Computed values

Crystal & Space group & System & Method & Result \\
\hline
Zn₆Te₃S₂Se & P-4m2 & - & DFT (LDA) & volume 23.4 Å³/atom \\
lanthanum lutetium oxide & P3m1 & Sc substituting for Lu (ScLu), 1 in 6 & DFT-PBE & lattice constant a 3.756 Å; lattice constant c 5.998 Å; mean distance from the doped site to its 4 nearest neighbours 2.074 Å; change in volume per atom -0.407 % \\